Computed values

The reaction O-H* + MoCl5 → O-MoCl4* + HCl at a full inhibitor layer of CF3COOH (bound by CF3COOH + OH* → C2O2F3* + H2O; 3.4 per nm²), less one molecule per cell, on amorphous SiO2 with 4.1 OH/nm² (1.45 nm² cell) was studied in r2SCAN+rVV10 (remark: one patch of a glass that a learned potential made; the slab has a lower form), where its Bader charge of the reacting O atom at the transition state equals -1.39 e, its Bader charge of the reacting H atom at the transition state equals 0.51 e, its Bader charge of the reacting Mo atom at the transition state equals 2.19 e and its Bader charge of the reacting Cl atom at the transition state equals -0.46 e.